BaHBrCl (Pm); PET-OMat-S (machine-learned potential); bulk modulus K: 26 GPa